Simulation summary

1. amorphous mixed oxide of indium, gallium and zinc in the atomic proportions 1:2:1, In atom (bonded to 5 O; 3.37 Å from the defect) at interstitial H (charge -1; as a hydroxyl; nearest metals Ga at 2.4 Å, In at 2.5 Å, Ga at 3.0 Å, In at 3.3 Å and Ga at 3.3 Å): r²SCAN (remark: not checked against measurements; a learned potential made the glass; metals trap two of the electrons, and in HSE06 such forms are almost never as stable as charge +1; includes a lasting rearrangement of the glass; without the cell's charged background, about 0.2 eV higher per unit of positive charge; with the core hole its sign may differ) In 1s binding energy shift without final-state effects, relative to the In average in the defect-free film -0.11 eV, defect-induced initial-state shift in the In 1s binding energy of the same atom 0.06 eV
2. Mo (single atom) / free-standing 1L h-BN with divacancy: HSE06+rVV10 on r2SCAN+rVV10 geometries (remark: not checked against measurements; assumes that the spin changes freely; leaving the opening costs more) barrier to cross the sheet from its landing position 1.21 eV
3. N occupying the oxygen site in amorphous 4:2:3 In-Ga-Zn oxide, at an O site with original Ga–O bonds of 1.89 and 1.92 Å and In–O bonds of 2.29 and 2.30 Å: HISS (remark: a learned potential made the glass; not checked against measurements, and a related check on crystals missed; a single hole may be bound too weakly; one site in one model) U_eff -0.21 eV
4. Si₃N₄ (amorphous, rearranged, with NH₂ and NH), one impact of a neutral 35 eV Ar atom, incident along the normal, aimed at a point 0.1 Å from the middle of the widest gap between the top atoms, on a line that passes 1.87 Å from H 2.1 Å below the top and 0.54 Å from N 3.1 Å below the top, slab at 0 K, depths below the host's highest atom, negative above it: r2SCAN molecular dynamics (remark: one trajectory, not a mean; a learned potential made the glass) distance from the projectile to the nearest atom at 42.4 fs 2.26 Å, distance from the projectile to the nearest atom at 96.5 fs 1.96 Å, distance from the projectile to the nearest atom at 208.5 fs 2.37 Å, distance from the projectile to the nearest atom at 254.4 fs 2.20 Å, distance from the projectile to the nearest atom at 313.1 fs 2.76 Å
5. gaseous AlMePh, name: methyl(phenyl)aluminium: PBE0-D3(BJ)//ωB97X-D3(BJ) (remark: not checked against measurements) first vertical ionization energy 6.99 eV, first adiabatic ionization energy 6.11 eV, vertical electron affinity 0.66 eV, AEA 1.01 eV, vertical detachment energy (VDE) of the anion 1.30 eV
6. Lu/Ta co-substituted Pca2₁ HfO₂ (Lu on 3.12% of cation sites, Ta on 3.12% of cation sites), zero external stress, one Hf₃₀LuTaO₆₄ SQS supercell, one domain, index 1 for the long axis and 3 for the polar axis, pointing along P relative to fluorite: GGA-PBEsol (remark: not checked against measurements) piezoelectric coefficient d33 -2.0 pm/V, piezoelectric coefficient d31 -2.8 pm/V, piezoelectric coefficient d32 -1.8 pm/V, piezoelectric coefficient d15 -2.6 pm/V, piezoelectric coefficient d24 7.7 pm/V, effective d33,f of a film clamped by its substrate, along c -3.45 pm/V
7. Si(100)-(2×1), with one H on each dimer atom, reaction Si-H* + SiH2I2 → Si-SiH2I* + HI, 1.18 nm² cell, gas at 10 Pa: transition-state theory on optB88-vdW//r2SCAN+rVV10 (remark: r2SCAN+rVV10 missed its lab check on sticking probabilities; an upper limit; other bonds change too; the saddle may be that of another motion; with estimated vibrations) base-10 logarithm of the per-site net rate in s⁻¹ at 150 °C, assuming no competing reactions -13.1, base-10 logarithm of the per-site net rate in s⁻¹ at 250 °C, assuming no competing reactions -10.6, base-10 logarithm of the per-site net rate in s⁻¹ at 350 °C, assuming no competing reactions -8.9, base-10 logarithm of the per-site net rate in s⁻¹ at 450 °C, assuming no competing reactions -7.6
8. gold [Fm3̄m, #225], [100] tensile deformation with full transverse and shear relaxation: r²SCAN lowest phonon frequency at 5% tensile strain (small-supercell wavevectors, translational modes excluded, negative if imaginary) 1.11 THz, lowest phonon frequency at 7.5% tensile strain (small-supercell wavevectors, translational modes excluded, negative if imaginary) 0.91 THz
9. gas-phase reaction SiH₂Cl₂ + HCOOH → SiHCl₂OCHO + H₂: transition-state theory with Eckart tunneling on PW6B95-D3(BJ)//ωB97X-D3(BJ) (remark: the same calculation in ωB97M-V missed its lab check on rates) log10 of the high-pressure-limit rate constant (cm³ molecule⁻¹ s⁻¹) at 100 °C -27.0, log10 of the high-pressure-limit rate constant (cm³ molecule⁻¹ s⁻¹) at 200 °C -24.5, log10 of the high-pressure-limit rate constant (cm³ molecule⁻¹ s⁻¹) at 300 °C -22.8, log10 of the high-pressure-limit rate constant (cm³ molecule⁻¹ s⁻¹) at 400 °C -21.6
10. ditungsten nitride [I4₁/amd, #141], random substitution of nitrogen by chlorine, 12.0 defects per 100 lattice sites, i.e. 36% of the N sublattice, static lattice, directionally averaged: LDA + Kubo-Greenwood on PBEsol geometries (remark: not checked against measurements; the lattice partly rebuilt itself on relaxing; a cell changed shape, which a film might not allow; not fully relaxed) ρ0 184 uOhm cm, ratio of residual resistivity ρ0 to defect content 15 μΩ cm per % of sites
11. Se vacancy near the interface of h-BN on monolayer WSe2, 1.6 Å from interface 2 on the monolayer WSe₂ side, 3-fold W-coordinated site: HISS (remark: one site in one model; not converged with the cell's size; the same calculation in HSE06 missed its lab check) energy separation from the monolayer WSe₂ VBM up to the (0/-1) transition level 1.20 eV
12. aqueous oxidation of the Si-H bond of Si(SiH3)2F-H (a cluster model of silicon) by H2O2 with HF, 3 more explicit waters, c(etchant) = 1 mol/L, etchant preassembled, oxidation in one step: DLPNO-CCSD(T)/CBS//B3LYP-D4 plus ωB97M-V/SMD solvation (remark: this method missed its lab check) ΔG of the reactant complex vs. separated reactants (25 °C) 27.5 kJ/mol, Gibbs free energy of activation relative to the separated reactants at 25 °C (Si–O and H–O forming, Si–H and O–O breaking, 4 H transferred) 107.0 kJ/mol, relative Gibbs energy of the post-reaction complex (25 °C, separated reactants as zero) -432.3 kJ/mol
13. gas-phase EI fragmentation pathway RuF₂(NH₂) + e⁻ → [RuF₂]⁺ + NH₂ + 2e⁻: ωB97M-V//ωB97X-D3(BJ) (remark: not checked against measurements; a ground state's spin is unsure) thermodynamic threshold (T = 0 K) 12.43 eV
14. InGaZnO₄ in a low-density amorphous state at 5.24 g/cm³, Ga atom (bonded to 4 O at 1.81 to 1.86 Å), quenched, defect-free, sample ID 5: r²SCAN (remark: such values missed their lab check; a learned potential made the glass) ⁷¹Ga quadrupolar coupling constant C_Q -14.4 MHz, electric-field-gradient (EFG) asymmetry η 0.47
15. Be-doped tetragonal (P42/nmc) ZrO₂ with Be on 3.12% of cation sites and compensating vacancies on 1.56% of O sites, in-plane lattice fixed to the polar phase's (111) plane at +2% biaxial strain, most stable orientation of this phase, one Zr₃₁BeO₆₃ special quasirandom structure: LDA (remark: not checked against measurements; the tetragonal cell is distorted, and is tetragonal only on average) smallest pseudocubic lattice constant 5.064 Å, intermediate pseudocubic lattice parameter 5.066 Å, longest edge of the pseudocubic cell 5.163 Å
16. aluminium arsenide, Zr_Al, charge +1, defect conc. 1E20 cm-3, w/o free-carrier scattering: r2SCAN + T-matrix and Boltzmann transport (remark: this method missed its lab check on dopants that give free carriers; the defect's scattering is probably a little low) mean phonon-defect scattering rate at 0.5 THz (force-constant perturbation only) 0.042 ns⁻¹, mean phonon-defect scattering rate at 1 THz (force-constant perturbation only) 0.78 ns⁻¹, mean phonon-defect scattering rate at 1.5 THz (force-constant perturbation only) 5.3 ns⁻¹, mean phonon-defect scattering rate at 2 THz (force-constant perturbation only) 31 ns⁻¹, mean phonon-defect scattering rate at 3 THz (force-constant perturbation only) 70 ns⁻¹, mean phonon-defect scattering rate at 4 THz (force-constant perturbation only) 45 ns⁻¹